First-principles data

When Zr_La in BiLaSbY (R3m) (x_Zr = 25%) is calculated with GGA-PBEsol, the mean density of states in a window of roughly ±0.4 eV centred on E_F is 0.305 states/eV per atom.
We ran SevenNet-0 (machine-learned potential) on a neutral Pd vacancy in ScPdGa (P-6m2) (36-atom cell, from the pure elements) and found that its energy of formation is 1.89 eV.
We ran optPBE-vdW on a 2D form of ClSV (C2/m) (2-layer) (remark: doubtful: the cells may be in different spin or electronic states, so their differences needn't come from the stated change) and found that its computed E_gap is 0.27 eV.
We ran OFR2 on S_Se (site 3 of 7) in Mo₃Se₇TeTi (P1) (sublattice concentration 1/14) and found that its mean density of states in a window of roughly ±0.4 eV centred on E_F is 0.374 states/eV per atom.
When Au₃RbSi (R3m) is calculated with revTPSS, the computed E_gap is 0.00 eV.
When Ir_Pt in NiPt₂Zn (I4/mmm) (sublattice concentration 1/16) is calculated with r²SCAN, the mean density of states in a window of roughly ±0.4 eV centred on E_F is 0.560 states/eV per atom, the spin polarization near E_F is -46.35 %, the total spin magnetic moment of the cell is 11.05 μ_B and the largest atomic spin magnetic moment is 1.065 μ_B.
When LaO₁₄Y₃Zr₄ (R3̄m) is calculated with GGA-PBEsol (remark: doubtful), the harmonic average of the effective mass of holes over crystal directions is 0.877 m₀.
When Pt_Ca in CaGe₂O₅ (P1̄) (sublattice concentration 1/4) is calculated with PET-OMAD-S (machine-learned potential), the energy of substitution is 8.53 eV.
We ran mTASK on C_N (5-fold site) in Ge₂Li₄N₆Sr₃ (C2/m) (sublattice concentration 1/18) and found that its total spin magnetic moment of the cell is 1 μ_B and its largest atomic spin magnetic moment is 0.386 μ_B.
We ran r²SCAN on the (100) surface of NbNi8 (I4/mmm) (15.0 Å film) and found that its net magnetic moment μ is 0.35 Bohr magnetons per atom.
We ran DFT-LDA on TaCu2Co3Al3 (Amm2) (remark: doubtful: it includes the strain energy of another functional's geometry) and found that its alloy formation enthalpy from the P6̄2m parent compounds CuCoAl and TaCoAl is 4.044 meV/atom.
We ran optB88-vdW on Cu_Mg (next to 4 Ir, 4 Mg and 3 Si) in ordered Mg₁.₅Zn₀.₅IrSi (P3m1) (sublattice concentration 1/12) (remark: doubtful: it includes the strain energy of another functional's geometry) and found that its energy of substitution is 0.69 eV.
When the (11-20) surface of Sc2GeTe (R3m) (7.9 Å film) is calculated with GGA-PBEsol, the nearest-neighbor distance averaged over all atoms is 2.672 Å, the slab thickness between the outermost nuclei is 6.300 Å and the minimum distance between any two atoms is 2.567 Å.
We ran GGA-PBEsol on Sb_S (site 2 of 3) in CuS₇SiY₃ (P6₃) (sublattice concentration 1/14) (remark: doubtful) and found that its total spin magnetic moment of the cell is 0.377 μ_B and its largest atomic spin magnetic moment is 0.072 μ_B.
When the Te₃TiZr(010) surface (P2₁/m) (3.8 Å thick film) is calculated with r²SCAN+D3(BJ)-ATM, the ionization energy is 4.74 eV.
When Hgᵢ[0] in ordered Cd₀.₇₅Hg₀.₂₅Se (Pmc2₁) (supercell size: 32 atoms, reference: pure elements) is calculated with MACE-MPA-0 (machine-learned potential), the energy of formation is 1.44 eV.